Calculated properties

Ti2GeN (R-3m), (11-20) surface, 6.0 Å film; DFT-r2SCAN; surface formation energy: 1.86 J/m2
LiNbO3-type ULiO3(11-20) surface, slab thickness = 5.4 Å; DFT-PBEsol; average nearest-neighbor distance ⟨d_NN⟩: 1.964 Å; geometric slab thickness excluding atomic radii: 4.236 Å; smallest interatomic separation: 1.896 Å
HfLi2K2Se4 (No. 12), neutral K-site vacancy, pure-element reservoirs, 27-atom supercell; mBEEF (remark: doubtful: it includes the strain energy of another functional's geometry); formation energy E_f: 3.20 eV
PbAuPt2La4 (No. 25); DFT-PBEsol; computed energy band gap: 0.00 eV
Pt3CdO6 (Cmmm), Zn substituting for Cd, 1 in 4; DD-r²SCANH; computed largest energy gap near the Fermi level: 0.996 eV; computed energy gap between occupied and unoccupied states: 0.996 eV
Ni2Ce2Mg (No. 127); DFT-HSE06; electronic density of states near the Fermi level (within about 0.2 eV): 0.825 states/eV per atom
Ag3RhCa4 (No. 166), neutral Ca-site vacancy (next to 5 Ag, 6 Ca and 3 Rh), 32-atom supercell; DFT-r2SCAN; electronic density of states near the Fermi level (within about 0.4 eV): 0.428 states/eV per atom
Cu3Pd3Au6In4 (Fmmm); PET-OMAD-S (machine-learned potential); Debye characteristic temperature from elastic data: 179.4 K